Simulation summary

SevenNet-l3i5+D3(BJ) (machine-learned potential) run on LaSeO₃F [P2₁/m, monoclinic] (remark: without LO-TO splitting) finished: top zone-centre optical mode = 806 cm^-1